We ran HSE06@PBE on monoclinic Lu2Pb2O7 (space group C2/m) and found that its calculated smallest direct gap is 2.577 eV.
When rhombohedral Si3Ge3N8 (space group R3) (uniaxial strain ε = +1.5% along [0001]) is calculated with DFT-HSE06, the calculated smallest direct gap is 4.489 eV.